DFT results

crystal & space group & system & functional & DOS near E$_{F}$ (about ±0.4 eV) [states/eV per atom] \\
\hline
Si$_{2}$GeSb$_{3}$Te$_{9}$ & Cm, monoclinic & - & DFT (LDA) & 0.439 \\
Nb4CoP & P4/mcc & As substituting for P, 1 in 4 & DFT (r2SCAN) & 0.795 \\
Mg$_{14}$NiSn & P$\bar{6}$m2, hexagonal & - & DFT (LDA) & 0.380 \\
V$_{5}$Cr & Cmmm, orthorhombic & neutral vanadium-on-chromium antisite, simulation box of 24 atoms & DFT-PBEsol & 1.450 \\